Simulation summary

compound & symmetry & system & method & formation energy E$_f$ [eV] \\
\hline
trigonal C$_2$Nb$_2$TaTi & P3m1, #156 & neutral Nb-on-Ta antisite, relative to the pure elements, supercell of 24 atoms & PET-OMat-S (machine-learned potential) & 0.22 \\